DFT results

CuMg2Pt3Zn6 (Imm2) | LDA (remark: doubtful: it includes the strain energy of another functional's geometry) | energy of mixing from MgPt2Zn3 and MgCu2Zn3 in the P6/mmm structure: -15.28 meV/atom